Computed values

## Nb2FeIr [P4/mmm], cell parameters taken from Hf2FeIr
PBEsol results
net magnetic moment μ: 0.48 Bohr magnetons per atom